Simulation summary

| compound | space group | system | method | remark | result |
|---|---|---|---|---|---|
| MoReSe4 | P-6m2 | at 3 GPa | PBE+rVV10L | - | density of states within about 0.2 eV of the Fermi energy 0.488 states/eV per atom |
| B2 MnNi | Pm-3m | - | DFT (PBEsol) | - | density of states within about 0.2 eV of the Fermi energy 0.778 states/eV per atom; average Fermi velocity 3.341 10⁵ m/s; spin polarization near the Fermi level -64.96 %; largest local magnetic moment (spin contribution) 3.333 μ_B |
| MoP | P-6m2 | - | r2SCAN meta-GGA | - | density of states within about 0.2 eV of the Fermi energy 0.373 states/eV per atom; average Fermi velocity 6.403 10⁵ m/s |
| FePtPdNi | P2/m | uniaxially strained by +4.5% along [100] | DFT (PBE) | - | density of states within about 0.2 eV of the Fermi energy 1.112 states/eV per atom; average Fermi velocity 2.919 10⁵ m/s; spin polarization near the Fermi level -65.53 %; largest local magnetic moment (spin contribution) 3.170 μ_B; E_strained − E_unstrained 17.60 meV per atom; uniaxial stress σ (positive in tension) 8.559 GPa |
| Fe5Co2MnPtNi | Pm | - | DFT (PBEsol) | doubtful | density of states within about 0.2 eV of the Fermi energy 0.906 states/eV per atom |
| corundum V2O3 | - | - | DFT (PBE) | doubtful | density of states within about 0.2 eV of the Fermi energy 0.267 states/eV per atom; spin polarization near the Fermi level 31.30 % |
| CrB-type VB | Cmcm | +0.75% biaxial strain in the (001) plane | DFT (PBEsol) | - | density of states within about 0.2 eV of the Fermi energy 0.315 states/eV per atom; average Fermi velocity 3.832 10⁵ m/s |
| AgZnGaAs2 | P2/m | - | DFT (PBEsol) | - | density of states within about 0.2 eV of the Fermi energy 0.340 states/eV per atom |
| BiAs | R3m | on the lattice of SbAs | r2SCAN meta-GGA | - | density of states within about 0.2 eV of the Fermi energy 0.046 states/eV per atom |
| FeCo4Ni | P3m1 | +1% biaxial strain parallel to (0001), zero out-of-plane strain | optB88-vdW | - | density of states within about 0.2 eV of the Fermi energy 0.960 states/eV per atom; spin polarization near the Fermi level -63.18 %; largest local magnetic moment (spin contribution) 2.431 μ_B; E_strained − E_unstrained 3.049 meV per atom; ⟨σ∥⟩ (tension positive) 4.562 GPa |
| LiYCu4 | F-43m | -2.25% uniaxial strain along [110], other dimensions held | r2SCAN meta-GGA | - | density of states within about 0.2 eV of the Fermi energy 0.568 states/eV per atom |
| FeIrMn2 | Fm-3m | -1% uniaxial strain along [001] | MS2 | - | density of states within about 0.2 eV of the Fermi energy 0.596 states/eV per atom; average Fermi velocity 3.879 10⁵ m/s; spin polarization near the Fermi level 83.53 %; largest local magnetic moment (spin contribution) 3.238 μ_B |